CoYGe (space group P6_3/mmc) by MACE-MPA-0 (machine-learned potential) -> minimum optical phonon frequency ω_min at the Γ point (imaginary modes negative) 68.34 cm^-1
AlIn5Sb3As3 (space group P3m1) by MACE-MPA-0 (machine-learned potential) -> minimum optical phonon frequency ω_min at the Γ point (imaginary modes negative) 23.77 cm^-1
Ga2B4N3P3 (space group P3m1) by GGA-PBEsol -> minimum optical phonon frequency ω_min at the Γ point (imaginary modes negative) 35.57 cm^-1
Sc3S4 (space group I-43d) by GGA-PBEsol -> minimum optical phonon frequency ω_min at the Γ point (imaginary modes negative) -64.78 cm^-1
GaMo2C (space group R-3m) by HSE -> minimum optical phonon frequency ω_min at the Γ point (imaginary modes negative) 92.29 cm^-1
NiCo2W (space group I-4m2) by EAM (force field) -> minimum optical phonon frequency ω_min at the Γ point (imaginary modes negative) 123.3 cm^-1
ZnHgMg3S5 (space group R3m) by SevenNet-0 (machine-learned potential) -> minimum optical phonon frequency ω_min at the Γ point (imaginary modes negative) 29.01 cm^-1
Ti2Ni12Si7 (space group P-3) by MACE-MPA-0 (machine-learned potential) -> minimum optical phonon frequency ω_min at the Γ point (imaginary modes negative) -102.6 cm^-1
Co5Mn2 (space group R-3m) by SevenNet-0 (machine-learned potential) -> minimum optical phonon frequency ω_min at the Γ point (imaginary modes negative) 64.44 cm^-1
C12H10Cl2CdN2O4 (space group P-1) by SevenNet-l3i5+D3(BJ) (machine-learned potential) -> minimum optical phonon frequency ω_min at the Γ point (imaginary modes negative) 24.99 cm^-1
C2H3AuClN (space group P2_1/m), at 0.5 GPa by r2SCAN+D3(BJ) -> minimum optical phonon frequency ω_min at the Γ point (imaginary modes negative) 26.69 cm^-1
SiH8 (space group I-4m2) by rev-vdW-DF2 -> minimum optical phonon frequency ω_min at the Γ point (imaginary modes negative) 97.17 cm^-1